Calculated properties

When Ga_Zr in baddeleyite (zirconia) (charge +1, spin 1, about C1 symmetry, nucleus: Zr with 7 O at 2.06 to 2.27 Å, 3.72 Å from the atom with the most spin) is calculated with r2SCAN on HSE06 geometries (remark: a lower, rearranged state exists; the isotropic part lacks core polarization; in a test radical the isotropic part was over 25% off the all-electron value), the ⁹¹Zr anisotropic hyperfine coupling constant b (A∥ = a + 2b) is -0.31 MHz.
When the Ti_Hf–F_O center in ordered Hf0.5Zr0.5O2 (Pc) (polar orthorhombic phase, Hf and Zr in alternate (001) planes, charge +2, spin 1/2, on the O site with 1 Hf and 2 Zr at a mean 2.11 Å, about C1 symmetry, nucleus: Zr with 7 O at 2.02 to 2.36 Å, 2.36 Å from the atom with the most spin) is calculated with PBEsol on HSE06 geometries (remark: hardly checked against measurements for such a metal; the isotropic part lacks core polarization), the ⁹¹Zr anisotropic hyperfine coupling constant b (A∥ = a + 2b) is -0.71 MHz.